With DFT (r2SCAN), we obtain for an O atom (bonded to 2 Ga and 2 Zn; 2.54 Å from the defect) at an O vacancy holding one H (charge +1; as H on metal; the missing O was bonded to 2 In, 1 Ga and 1 Zn; nearest metals In at 2.1 Å, Zn at 2.2 Å, Ga at 2.2 Å, In at 2.8 Å and Ga at 3.3 Å) in a-InGaZnO4 (cooling rate 3 K/ps) (remark: not checked against measurements; a learned potential made the glass; includes a lasting rearrangement of the glass; without the cell's charged background, about 0.2 eV higher per unit of positive charge; with the core hole its sign may differ) an O 1s XPS binding energy shift (initial-state approximation) referenced to the mean of all O sites in the defect-free film of 0.53 eV and an O 1s binding energy shift without final-state effects, relative to the same atom in the absence of the defect of 0.49 eV.